Compound	Space group	System	Functional	Result
tetragonal YIrAl<sub>4</sub>Si<sub>2</sub>	P4/mmm	substitutional Zn on the Al site, 1 of 16 replaced	r²SCAN+rVV10	near-Fermi-level density of states (DOS, window half-width ≈ 0.4 eV) 0.279 states/eV per atom
CrCoAl5	P4/mmm	neutral Al vacancy (11-fold site), 28-atom cell	WC	near-Fermi-level density of states (DOS, window half-width ≈ 0.4 eV) 0.540 states/eV per atom; spin polarization near the Fermi level 14.22 %; total spin moment per cell 10.08 μB; maximum site-projected spin moment 2.424 μB
orthorhombic Ba<sub>2</sub>AuSn<sub>3</sub>	Fmmm	-	vdW-DF2	near-Fermi-level density of states (DOS, window half-width ≈ 0.4 eV) 0.405 states/eV per atom
Ti3Co2Au3	P-62m	Cd substituting for Au, 1 in 9	DFT-PBEsol	near-Fermi-level density of states (DOS, window half-width ≈ 0.4 eV) 0.727 states/eV per atom
orthorhombic Sr<sub>2</sub>Cu<sub>2</sub>SbAs	Imma	-	DFT-PBEsol	near-Fermi-level density of states (DOS, window half-width ≈ 0.4 eV) 0.162 states/eV per atom; mixing enthalpy with respect to P4/nmm SrCuAs and P4/nmm SrCuSb 7.140 meV/atom
Ba4Ni	Fdd2	neutral Ni vacancy, 30-atom cell	DFT-HSE06	near-Fermi-level density of states (DOS, window half-width ≈ 0.4 eV) 0.843 states/eV per atom
tetragonal Pt<sub>3</sub>Cu<sub>2</sub>Al<sub>3</sub>	P4mm	substitutional Au on the Cu site (next to 8 Al and 4 Pt), 1 of 8 replaced	HSEsol	near-Fermi-level density of states (DOS, window half-width ≈ 0.4 eV) 0.277 states/eV per atom
ScHfN	P3m1	-	optB88-vdW	near-Fermi-level density of states (DOS, window half-width ≈ 0.4 eV) 0.723 states/eV per atom